## Hf₁₇.₃Ti₁₆O₆₆.₇ glass
r2SCAN+rVV10 results
remark: a learned potential made the glass
harmonic specific heat at 100 K: 0.146 J g⁻¹ K⁻¹
harmonic specific heat at 150 K: 0.226 J g⁻¹ K⁻¹
harmonic specific heat at 200 K: 0.290 J g⁻¹ K⁻¹
harmonic specific heat at 250 K: 0.339 J g⁻¹ K⁻¹
harmonic specific heat at 300 K: 0.375 J g⁻¹ K⁻¹
harmonic specific heat at 400 K: 0.421 J g⁻¹ K⁻¹

## amorphous In66Ga34 oxide
r2SCAN+rVV10 results
remark: a learned potential made the glass
harmonic specific heat at 500 K: 0.457 J g⁻¹ K⁻¹
harmonic specific heat at 600 K: 0.470 J g⁻¹ K⁻¹

## GeSbSe glass (atomic ratio Ge:Sb:Se = 42:23:35)
r2SCAN+rVV10 results
remark: a learned potential made the glass
harmonic specific heat at 100 K: 0.205 J g⁻¹ K⁻¹
harmonic specific heat at 150 K: 0.244 J g⁻¹ K⁻¹
harmonic specific heat at 200 K: 0.261 J g⁻¹ K⁻¹
harmonic specific heat at 250 K: 0.271 J g⁻¹ K⁻¹
harmonic specific heat at 300 K: 0.276 J g⁻¹ K⁻¹
harmonic specific heat at 400 K: 0.282 J g⁻¹ K⁻¹

## Zr₂₂Ti₁₁.₃O₆₆.₇ glass
r2SCAN+rVV10 results
remark: a learned potential made the glass
harmonic specific heat at 500 K: 0.613 J g⁻¹ K⁻¹
harmonic specific heat at 600 K: 0.634 J g⁻¹ K⁻¹

## Al₂₁.₁Si₁₁.₃La₅.₃O₆₂.₃ glass
r2SCAN+rVV10 results
remark: a learned potential made the glass
harmonic specific heat at 500 K: 0.789 J g⁻¹ K⁻¹
harmonic specific heat at 600 K: 0.831 J g⁻¹ K⁻¹

## SiC:H glass (77 at.% Si, 15 at.% C and 8 at.% H, ρ = 2.190 g/cm³)
r2SCAN+rVV10 results
remark: a learned potential made the glass
harmonic specific heat at 500 K: 0.917 J g⁻¹ K⁻¹
harmonic specific heat at 600 K: 0.951 J g⁻¹ K⁻¹

## Si₃₄.₃Zr₅.₆O₂₀.₄N₃₉.₆ glass
r2SCAN+rVV10 results
remark: a learned potential made the glass
harmonic specific heat at 100 K: 0.174 J g⁻¹ K⁻¹
harmonic specific heat at 150 K: 0.307 J g⁻¹ K⁻¹
harmonic specific heat at 200 K: 0.428 J g⁻¹ K⁻¹
harmonic specific heat at 250 K: 0.532 J g⁻¹ K⁻¹
harmonic specific heat at 300 K: 0.619 J g⁻¹ K⁻¹
harmonic specific heat at 400 K: 0.749 J g⁻¹ K⁻¹

## Zn₁₆.₄Sn₁₂.₁Zr₈.₆In₂O₆₀.₉ glass
r2SCAN+rVV10 results
remark: a learned potential made the glass
harmonic specific heat at 100 K: 0.186 J g⁻¹ K⁻¹
harmonic specific heat at 150 K: 0.276 J g⁻¹ K⁻¹
harmonic specific heat at 200 K: 0.345 J g⁻¹ K⁻¹
harmonic specific heat at 250 K: 0.395 J g⁻¹ K⁻¹
harmonic specific heat at 300 K: 0.431 J g⁻¹ K⁻¹
harmonic specific heat at 400 K: 0.476 J g⁻¹ K⁻¹